| compound | space group | case | method | remark | result |
|---|---|---|---|---|---|
| TaNi | P4/nmm | +1.5% biaxial strain in the (001) plane | r2SCAN | - | average volume per atom 14.5 Å³ per atom |
| Pd6ScSb | P4/mmm | - | PBEsol | - | calculated band gap Eg 0.00 eV |
| SnNb5 | P2/m | - | PBEsol | doubtful: it relaxed to a cell whose proportions differ from the given one's by over 8% | average volume per atom 18.0 Å³ per atom |
| CoZrGe2 | P4/nmm | - | PBEsol | without LO-TO splitting | highest optical phonon frequency at Γ 312 cm-1 |
| Al5Ga2As7 | R3m | - | r2SCAN | - | average volume per atom 22.8 Å³ per atom |
| HfZr2N | P6_3/mmc | same cell size and shape as Zr2TiN | PBEsol | - | electronic DOS in a window of about ±0.2 eV centered on the Fermi energy 0.853 states/eV per atom |
| GaTa2C MAX phase | - | +2.4% biaxial (0001) strain at constant perpendicular cell length | HSE06 | without LO-TO splitting | highest optical phonon frequency at Γ 657 cm-1 |
| Al2GaPO7 | Cm | - | r2SCAN+D4 | - | static k value 7.5 |
| ZnCdSSe | P3m1 | -2.4% biaxial (0001) strain at constant perpendicular cell length | PET-MAD-S 1.6 (machine-learned potential) | without LO-TO splitting | highest optical phonon frequency at Γ 352 cm-1 |
| Y2CN2O2 | P6_3/mmc | - | r2SCAN | - | average volume per atom 13.9 Å³ per atom |
| MoZrSi | Fmmm | - | PBEsol | without LO-TO splitting | highest optical phonon frequency at Γ 433 cm-1 |
| Al2GaInSb3As | Cm | - | r2SCAN | - | formation enthalpy -0.31 eV atom⁻¹ |
| GaIn4As5 | Cm | - | rev-vdW-DF2 | doubtful: it includes the strain energy of another functional's geometry | formation enthalpy -0.19 eV atom⁻¹ |
| Zn5Cd3S6Se2 | P3m1 | - | r2SCAN | - | softest optical mode frequency at q = 0 (negative if unstable) 21.17 cm-1 |
| NbRb2CsSe3Te | Cm | - | DD-r2SCANH | - | calculated band gap Eg 3.52 eV |
| ScInTe2 | R-3m | - | PBEsol | - | Debye temperature (elastic) 218.8 K |